Calculated properties

## La3Mg4Pt4 in Immm, #71
r²SCAN results
nearest neighbours (Mg–Pt): 2.69 Å
nearest neighbours (La–Pt): 3.04 Å

## BiH4Cl in P21/m
r²SCAN+rVV10 results
nearest neighbours (H–H): 0.75 Å
nearest neighbours (Bi–Cl): 2.72 Å